Computed values

## GaAl3P2Sb2(010) (space group Cm), 4.1 Å thick
r²SCAN+D3(BJ) results
remark: doubtful: it includes the strain energy of another functional's geometry
specific surface energy: 0.69 J/m2

## Sc2AgGa(110) (space group P4/mmm), 7.0 Å thick
PET-OMAD-S (machine-learned potential) results
specific surface energy: 1.21 J/m2

## Pb4GeSe5 (space group I4), (110) surface, 13.4 Å film
SevenNet-0 (machine-learned potential) results
specific surface energy: 0.16 J/m2

## Hf6GaSb2(10-10) (space group P-62m), 19.4 Å thick
PBEsol results
specific surface energy: 1.81 J/m2

## RbScO2(110) (space group I-42d), 4.2 Å thick
HISS results
remark: doubtful: it includes the strain energy of another functional's geometry
specific surface energy: 1.05 J/m2

## VNi2Al3(110) (space group P4/mmm), 7.8 Å thick
WC results
remark: doubtful: it includes the strain energy of another functional's geometry
specific surface energy: 2.06 J/m2

## BeZn3Te4(100) (space group I-42m), 11.9 Å thick
PBEsol results
specific surface energy: 0.90 J/m2

## Ce2N2Se(11-20) (space group P-3m1), 5.8 Å thick
PET-OMat-S+D3(BJ) (machine-learned potential) results
specific surface energy: 1.24 J/m2